First-principles data

crystal & space group & case & theory & remark & formation enthalpy [eV] \\
\hline
BaLaAgS3 & #12 & neutral Ba_La, pure-element reservoirs, 36-atom supercell & vdW-DF2 & doubtful: it includes the strain energy of another functional's geometry & 2.13 \\
Nb2WSe2Te4 & #156 & neutral V_Nb (site 1 of 2), pure-element reservoirs, 36-atom supercell & HSE & doubtful: it includes the strain energy of another functional's geometry & 2.58 \\
SrRuSi3 & #107 & neutral V_Si (4-fold site), pure-element reservoirs, 25-atom supercell & GGA-PBEsol & - & 2.40 \\
Bi2InSe4Cl & C2/m & neutral Se vacancy (next to 2 Bi and 1 In), 24-atom cell, from the pure elements & r²SCAN & doubtful: it relaxed to a cell whose proportions differ from the given one's by over 8% & 2.04 \\
TiRh2Si & #139 & neutral V_Ti, pure-element reservoirs, 32-atom supercell & GGA-PBEsol & - & 2.54 \\
Ti2CoAl & #139 & neutral Ti_Co, pure-element reservoirs, 32-atom supercell & GGA-PBEsol & - & 1.39 \\
TaNbW2Co12 & P3m1 & neutral Co vacancy (next to 8 Co, 2 Nb, 1 Ta and 1 W), 48-atom cell, from the pure elements & PET-OMat-S (machine-learned potential) & - & 1.97 \\
La2Zn3InAl4 & #115 & neutral In_La, pure-element reservoirs, 30-atom supercell & r²SCAN & - & 3.65 \\
Y4BiAs2Se & #10 & neutral V_As (site 2 of 2), pure-element reservoirs, 32-atom supercell & GGA-PBEsol & - & 3.85 \\
Hf4ZnInC2 & #187 & neutral Hf_Zn, pure-element reservoirs, 32-atom supercell & r²SCAN & - & 0.41 \\
ScRhPt2 & #123 & neutral V_Sc, pure-element reservoirs, 32-atom supercell & HSE & doubtful: it includes the strain energy of another functional's geometry & 5.75 \\
InAl4As3Sb2 & #8 & neutral As_Al (next to 2 As and 2 Sb), pure-element reservoirs, 30-atom supercell & MACE-MPA-0 (machine-learned potential) & - & 1.42 \\
NaIrS2 & R-3m & neutral Na vacancy, 28-atom cell, from the pure elements & WC & doubtful: it includes the strain energy of another functional's geometry & 1.77 \\
Sc4AgAl3 & #47 & neutral Al_Sc (next to 8 Al), pure-element reservoirs, 32-atom supercell & rev-vdW-DF2 & doubtful: it includes the strain energy of another functional's geometry & 0.85 \\
Zr4AlC2Sb & #187 & neutral Al_Zr (site 2 of 2), pure-element reservoirs, 32-atom supercell & r2SCAN+D3(BJ)-ATM+SOC & doubtful: it includes the strain energy of another functional's geometry & 2.53 \\
Al4CN2O & I-42m & neutral C-on-N antisite, 40-atom cell, from the pure elements & LDA & doubtful: it includes the strain energy of another functional's geometry & 5.04 \\
Y3Pd3Ag2 & #193 & neutral Ag_Y, pure-element reservoirs, 32-atom supercell & HSE & doubtful: it includes the strain energy of another functional's geometry & 1.36 \\
ScAgTe2 & #113 & neutral V_Te, pure-element reservoirs, 32-atom supercell & HSE & doubtful: it includes the strain energy of another functional's geometry & 2.65 \\
ZrNbCo4 & F-43m & neutral Nb vacancy, 24-atom cell, from the pure elements & LDA & doubtful: it includes the strain energy of another functional's geometry & 1.97 \\
Sr3Pd & #63 & neutral O_i, Pd-rich limit, 24-atom supercell & GGA-PBEsol & - & -4.72 \\
Sr2Mg5In3 & P-4m2 & neutral Sr interstitial, 30-atom cell, from the pure elements & r²SCAN & doubtful & 0.14 \\
HfSeH2 & #160 & neutral V_H (site 1 of 2), pure-element reservoirs, 32-atom supercell & r²SCAN & - & 0.74 \\
Zr6IrTe2 & #157 & neutral Ir_Te, pure-element reservoirs, 27-atom supercell & HSE & doubtful: it includes the strain energy of another functional's geometry & 1.14 \\
NbCo3 & #156 & neutral V_Co (site 2 of 5), Co-rich limit, 36-atom supercell & GGA-PBEsol & not the ground state & 1.99 \\
LaRuNAs & #129 & neutral V_La, pure-element reservoirs, 32-atom supercell & r2SCAN+D3(BJ)-ATM & - & 4.72 \\
gallium mononitride & #136 & neutral V_Ga, Ga-rich limit, 32-atom supercell & GGA-PBEsol & - & 7.45 \\
ZrSn2SSe5 & #8 & neutral V_Sn (next to 6 Se), pure-element reservoirs, 27-atom supercell & HSE06+D3(BJ) & doubtful: it includes the strain energy of another functional's geometry & 3.98 \\
SrAu3Ge & C2/m & neutral Ge vacancy, 30-atom cell, from the pure elements & r²SCAN & - & 1.35 \\
Cu2MoCl6 & - & neutral V_Cu in a sheet, pure-element reservoirs, 36-atom supercell & HSE & doubtful: it includes the strain energy of another functional's geometry & 1.09 \\
Au8In & #12 & neutral C_i, In-rich limit, 27-atom supercell & GAM & doubtful: it includes the strain energy of another functional's geometry & 5.96 \\
Zn6S5Se & C222 & neutral S vacancy (site 3 of 3), 24-atom cell, from the pure elements & r2SCAN+D4+SOC & doubtful: it includes the strain energy of another functional's geometry & 4.33 \\
NbWRuCo5 & #25 & neutral V_Nb, pure-element reservoirs, 32-atom supercell & PET-MAD-S 1.6 (machine-learned potential) & - & 3.95 \\